Computed values

compound	symmetry	system	method	volume [Å^3/atom]
tetragonal InTi	P4/mmm, No. 123	[100] axis strained uniaxially by +0.75%	PBEsol	18.4
hexagonal ZnCaPF	P-6m2, No. 187	6 GPa	PET-MAD-S 1.6 (machine-learned potential)	21.2
IrNiGe	Amm2	-	r²SCAN	13.4
hexagonal Co6AlTa	P-6m2, No. 187	-	MACE-MPA-0 (machine-learned potential)	11.9